Calculated properties

compound  space group  case  theory  remark  EA [eV]
(100)-oriented tetragonal TiZrO4 surface  I-4m2  7.8 Å film  DFT (PBEsol)  -  3.85
rhombohedral GeBi2Se4  R3m  freestanding sheet, 1 layer  HSE03  doubtful  4.76